When manganese hopping between interstitial positions in TiTaN2 (titanium tantalum nitride) (space group I4_1/amd) (alloy with an ordered atomic arrangement) is calculated with r²SCAN, the net Bader charge of the Mn atom in the transition state is 0.22 e, the transition-state manganese magnetic moment is 0 μ_B, the relaxation volume at the saddle point is 16.7 Å^3, the shortest Mn–N separation in the transition-state geometry is 1.84 Å, the shortest Mn–Ti separation in the transition-state geometry is 1.86 Å and the shortest Mn–Ta separation in the transition-state geometry is 2.32 Å.
When an O atom (neighbours Ga at 1.83 Å (which has 4 O), Zn at 1.97 Å (4 O), In at 2.08 Å (4 O)) in amorphous multicomponent oxide with In, Ga and Zn cations in a mole ratio of 1:3:2 (undefected host, quenched structure no. 7, broadening width 1 eV, energies corrected to reproduce the experimental peak in ZnO) is calculated with r²SCAN with half a core hole (remark: not checked against measurements; a learned potential made the glass), the X-ray absorption cross-section σ at O K-edge peak 1 of 3 is 0.68 Mb, the X-ray absorption cross-section σ at the 2nd of 3 O K-edge peaks is 1.40 Mb and the oxygen K-edge X-ray absorption cross section at peak 3 of 3 is 0.46 Mb.
When the etch reaction LaCl3(s) + dmpe(g) → LaCl3(dmpe)(g) (dmpe = 1,2-bis(dimethylphosphino)ethane) of bulk LaCl3 (space group P63/m) is calculated with r²SCAN+rVV10, the energy of the overall reaction per atom removed is 1.52 eV.
We ran rev-vdW-DF2 on Ru(cyclo[CH2CHCHCHCHCH]) adsorbed on Ru(10-15) precovered with 13.3 O per nm² (1.35 nm² cell) (remark: this method missed its lab check on clean surfaces; the search may have missed a lower arrangement of the layer) and found that its reaction energy of formation from solid ruthenium, gaseous CH4 and gaseous H2 is 5.89 eV.
We ran LAK on r²SCAN geometries on a Zn atom (bonded to 6 O at 1.97 to 2.37 Å) in amorphous Ga-Zn oxide (Ga:Zn = 2:1) (defect-free, quenched sample 3) (remark: such values missed their lab check; a learned potential made the glass) and found that its electric quadrupole interaction constant C_Q(⁶⁷Zn) is 12.3 MHz.
We ran HISS on the Se-for-N substitution at a threefold N bonded to three Ga, close to the interface between Si3N4 and the polar faces of Al0.25Ga0.75N (distance from interface 2 1.0 Å, within Al0.25Ga0.75N, (000-1) N-face in contact with Si3N4) (remark: one site in one model; not checked against measurements) and found that its passivation reaction energy (negative if exothermic) exchanging atoms with trigonal Se and N2 molecules (Fermi level at mid-gap of Al0.25Ga0.75N) is -0.57 eV.
When a tantalum–silicon defect pair (Ta_Hf–Si_Hf) in baddeleyite-type hafnium oxide (ground-state structure at each charge state q) is calculated with DD-r²SCAN (remark: not checked against measurements), the lowest eigenvalue of the elastic dipole tensor in charge state -1, with the Fermi level at the VBM (positive for lattice expansion) is -5.8 eV, the second-largest principal value of the elastic dipole tensor Pij at q = -1 with the Fermi level at the valence band edge (positive sign for expansion) is 7.7 eV and the most positive principal value of the elastic dipole tensor for charge state -1, Fermi level pinned at the VBM (positive for an expansive defect) is 11.0 eV.
When Tc on Al's site in alpha-Al2O3 (space group R-3c) (charge 0, spin 1, about C1 symmetry, nucleus: O with 3 Al at 1.84 to 2.01 Å and 1 Tc at 2.05 Å, 2.05 Å from the atom with the most spin) is calculated with HSE, the ¹⁷O principal hyperfine coupling constant (smallest in magnitude) is 0.88 MHz, the ¹⁷O A-tensor eigenvalue of intermediate magnitude is 1.90 MHz, the largest-magnitude principal value of the ¹⁷O hyperfine tensor is -7.25 MHz and the core spin-polarisation contribution to A_iso(¹⁷O) is 1.13 MHz.
We ran optB88-vdW//rev-vdW-DF2 on cyclo[CH(SiI)CHCHCHCH]* -> (Cp)* + SiI* on Si-terminated Mo5Si3(110) (remark: the same calculation in rev-vdW-DF2 missed its lab check; a bond is so stretched that an adsorbate may be little more than its pieces; the barrier may be far too high, as the path may not begin at the reactant's lowest pose) and found that its intrinsic activation energy of the surface step, from the adsorbed reactant is 0.58 eV.
We ran HSE on H_i near the Al2SiO5/GaN(0001) interface (2.4 Å into the GaN from interface 2, the N face, (000-1), of GaN against Al2SiO5, bonded to 1 Ga + 1 N at charge +1, bonded to 2 Ga at charge -1) (remark: one site in one model; this method missed its lab check) and found that its U_eff (q = 0) is -2.74 eV.
We ran r²SCAN on an excess Ge atom dissolved in OSG (SiCOH) with 1 methyl : 3 Si (defect charge +1, EF at mid-gap, mean over cells (lowest-energy site in each)) (remark: not checked against measurements; the glass is a bond-switching model) and found that its heat of solution relative to bulk Ge is 3.25 eV and its solution energy (atomic Ge reference) is -0.63 eV.
We ran RPBE on r²SCAN geometries on rhenium diffusion via vacancies in Ti2CN (space group I4_1/amd) (ordered-alloy cell, substitutional defect at Ti as a complex with a Ti monovacancy) (remark: the same calculation in r2SCAN missed its lab check; diffusion in real samples may be far faster) and found that its activation energy for diffusion including the vacancy formation energy relative to bulk titanium is 8.87 eV.